Simulation summary

We ran r2SCAN on substitutional Fe on the Al or Ga site at the AlAs/GaAs(001) heterointerface (1.56×10¹⁴ cm⁻²) and found that its energy to transfer the dopant from the GaAs interior to the interface is 0.01 eV, its energy to transfer the dopant from the AlAs interior to the interface is -0.04 eV, its energy of partitioning from GaAs into AlAs is 0.05 eV and its band offset shift (AlAs − GaAs) is 0.04 eV. We ran HSE06 on substitutional B on the Si site at the Ti3SiC2(0001)/4H-SiC(0001) interface (3.05×10¹⁴ cm⁻²) (remark: the reference site may not be converged; a lone dopant may differ; an idealized interface; the same calculation in r2SCAN failed its lab check on Si and Ge) and found that its dopant energy at the interface minus that in bulk 4H-SiC is -2.04 eV, its energy to transfer the dopant from the Ti3SiC2 interior to the interface is -1.21 eV and its impurity partitioning energy in Ti3SiC2 with respect to bulk 4H-SiC is -0.82 eV. When Si→Ge substitution at the TiN(001)/Si(001) junction interface (1.35×10¹⁴ cm⁻²) is calculated with HSE06 (remark: an idealized interface; the same calculation in r2SCAN failed its lab check), the E(impurity at interface) − E(impurity in bulk Si) is -0.15 eV. When aluminum substitutional impurity on the silicon site at the interface between SiO2 and 4H-SiC(0001) (0.58×10¹⁴ cm⁻²) is calculated with r2SCAN (remark: an idealized interface; this method failed its lab check), the dopant energy at the interface minus that in bulk 4H-SiC is -0.46 eV. When interfacial carbon impurity on silicon lattice sites, Sc3Si5(11-20) on Si(001) (0.56×10¹⁴ cm⁻²) is calculated with r2SCAN (remark: another sort of site lies lower; an idealized interface; this method failed its lab check), the E(impurity at interface) − E(impurity in bulk Si) is -0.57 eV, the energy to transfer the dopant from the Sc3Si5 interior to the interface is -1.06 eV and the electron barrier change due to interface doping, ΦBn(doped) − ΦBn(clean) is 0.07 eV. We ran r2SCAN on In in place of Ge or Si at the interface of Si0.5Ge0.5 on Si(110) (1.19×10¹⁴ per cm²) (remark: the alloy is an ordered stand-in) and found that its E(impurity at interface) − E(impurity in bulk Si) is -0.21 eV, its energy to transfer the dopant from the Si0.5Ge0.5 interior to the interface is 0.03 eV and its partition energy in Si0.5Ge0.5 relative to Si is -0.24 eV. When GeO2 on Ge(111) with Sb incorporated on Ge sites at the interface (1.79×10¹⁴ cm⁻²) is calculated with r2SCAN (remark: another sort of site lies lower; an idealized interface; this method failed its lab check), the E(impurity at interface) − E(impurity in bulk Ge) is -0.10 eV. We ran HSE06 on Pt-for-Sc substitution at the ScSi/Si interface, ScSi(010) ∥ Si(001) (1.69×10¹⁴ cm⁻²) (remark: another sort of site lies lower; an idealized interface; the same calculation in r2SCAN failed its lab check) and found that its energy to transfer the dopant from the ScSi interior to the interface is -0.91 eV. We ran r2SCAN on Al(001)/Si(001) interface with As on the Si site (0.42×10¹⁴ cm⁻²) (remark: the contact is strongly strained; the reference site may not be converged; an idealized interface; this method failed its lab check) and found that its E(impurity at interface) − E(impurity in bulk Si) is -1.15 eV. When Al in place of Ga at the interface of Pd(001) on GaAs(001) (0.78×10¹⁴ per cm²) is calculated with r2SCAN (remark: an idealized interface; this method failed its lab check on Si and Ge), the energy to transfer the dopant from the GaAs interior to the interface is -0.16 eV and the electron barrier change due to interface doping, ΦBn(doped) − ΦBn(clean) is 0.00 eV. When substitutional Al on the Ga or In site at the In0.5Ga0.5As/InP(001) heterointerface (0.72×10¹⁴ cm⁻²) is calculated with r2SCAN, the energy to transfer the dopant from the InP interior to the interface is -0.02 eV, the energy to transfer the dopant from the In0.5Ga0.5As interior to the interface is -0.18 eV and the band offset shift (In0.5Ga0.5As − InP) is 0.00 eV. We ran r2SCAN on interstitial Cl at the SiO2/Si(001) interface, model with a dimer (0.84×10¹⁴ cm⁻²) (remark: an idealized interface; this method failed its lab check) and found that its E(impurity at interface) − E(impurity in bulk Si) is -2.56 eV and its upward shift of the SiO2 band edges relative to silicon caused by the dopant is -0.09 eV. We ran HSE06 on N substituting for Ge or Si at the CoSi2(001)/Si0.5Ge0.5(001) interface (1.62×10¹⁴ cm⁻²) (remark: another sort of site lies lower; the contact is strongly strained; an idealized interface; the same calculation in r2SCAN failed its lab check) and found that its energy to transfer the dopant from the Si0.5Ge0.5 interior to the interface is -2.82 eV, its energy to transfer the dopant from the CoSi2 interior to the interface is -4.48 eV and its energy of partitioning from Si0.5Ge0.5 into CoSi2 is 1.66 eV. When interfacial carbon impurity on silicon lattice sites, HfSi2(010) on Si(001) (0.42×10¹⁴ cm⁻²) is calculated with r2SCAN (remark: another sort of site lies lower; the contact is strongly strained; an idealized interface; this method failed its lab check), the E(impurity at interface) − E(impurity in bulk Si) is -0.31 eV and the energy to transfer the dopant from the HfSi2 interior to the interface is -0.99 eV. When Bi in place of Ge or Si at the interface of Ge on Si(001) (0.84×10¹⁴ per cm²) is calculated with r2SCAN, the E(impurity at interface) − E(impurity in bulk Si) is 0.03 eV and the E(impurity at interface) − E(impurity in bulk Ge) is -0.09 eV. When O replacing As at the interface between Al0.25Ga0.75As and the GaAs(001) substrate (1.56×10¹⁴ cm⁻²) is calculated with r2SCAN, the energy to transfer the dopant from the GaAs interior to the interface is -0.53 eV, the energy to transfer the dopant from the Al0.25Ga0.75As interior to the interface is -0.01 eV and the energy of partitioning from GaAs into Al0.25Ga0.75As is -0.52 eV. We ran r2SCAN on substitutional In on Ge or Si sites at the Si0.75Ge0.25/Si(001) interface (1.69×10¹⁴ cm⁻²) (remark: the alloy is an ordered stand-in) and found that its E(impurity at interface) − E(impurity in bulk Si) is -0.15 eV, its energy to transfer the dopant from the Si0.75Ge0.25 interior to the interface is 0.05 eV and its partition energy in Si0.75Ge0.25 relative to Si is -0.20 eV. We ran r2SCAN on gallium replacing silicon at the interface between CoSi2(001) and Si(001), with half a layer of cobalt (0.84×10¹⁴ cm⁻²) (remark: the contact is strongly strained; an idealized interface; this method failed its lab check) and found that its E(impurity at interface) − E(impurity in bulk Si) is -0.66 eV and its energy to transfer the dopant from the CoSi2 interior to the interface is -0.62 eV. We ran HSE06 on Co-for-Ni substitution at the NiSi/Si interface, NiSi(101) ∥ Si(111) (1.95×10¹⁴ cm⁻²) (remark: an idealized interface; the same calculation in r2SCAN failed its lab check) and found that its energy to transfer the dopant from the NiSi interior to the interface is -0.17 eV and its electron barrier change due to interface doping, ΦBn(doped) − ΦBn(clean) is 0.05 eV. When substitutional B on Ge or Si sites at the Si0.75Ge0.25/Si(001) interface (1.69×10¹⁴ cm⁻²) is calculated with HSE06 (remark: the alloy is an ordered stand-in), the E(impurity at interface) − E(impurity in bulk Si) is -0.11 eV, the energy to transfer the dopant from the Si0.75Ge0.25 interior to the interface is 0.03 eV and the partition energy in Si0.75Ge0.25 relative to Si is -0.13 eV. We ran r2SCAN on NiSi0.5Ge0.5(10-1)/Si0.5Ge0.5(111) interface with S substituted for Ge or Si (1.88×10¹⁴ cm⁻²) (remark: another sort of site lies lower; an idealized interface; this method failed its lab check) and found that its energy to transfer the dopant from the Si0.5Ge0.5 interior to the interface is -2.93 eV, its energy to transfer the dopant from the NiSi0.5Ge0.5 interior to the interface is -1.77 eV, its energy of partitioning from Si0.5Ge0.5 into NiSi0.5Ge0.5 is -1.16 eV and its electron barrier change due to interface doping, ΦBn(doped) − ΦBn(clean) is -0.11 eV. When Sb-for-Si substitution at the graded interface of SiO2 with (001)-oriented Si (1.69×10¹⁴ cm⁻²) is calculated with HSE06 (remark: a nearly equal site gives another shift; an idealized interface; this method failed its lab check), the E(impurity at interface) − E(impurity in bulk Si) is 0.07 eV. When Sc in place of Ni at the interface of NiSi(010) on Si(001) (1.69×10¹⁴ per cm²) is calculated with HSE06 (remark: another sort of site lies lower; a lone dopant may differ; an idealized interface; the same calculation in r2SCAN failed its lab check), the energy to transfer the dopant from the NiSi interior to the interface is -1.76 eV and the electron barrier change due to interface doping, ΦBn(doped) − ΦBn(clean) is -0.19 eV. When Ga in place of Si at the interface of SiO2 on Si(001), rough model (1.69×10¹⁴ per cm²) is calculated with r2SCAN (remark: an idealized interface; this method failed its lab check), the E(impurity at interface) − E(impurity in bulk Si) is -0.16 eV.